Simulation summary

* Ga at the Σ3 (112)[1-10] symmetric tilt grain boundary in fcc Cu, substituting for Cu 3.2 Å from the boundary plane, one solute atom per 0.63 nm²: r2SCAN (remark: this method missed its lab check) impurity segregation energy with respect to the substitutional position in bulk Cu (negative = attractive) -0.01 eV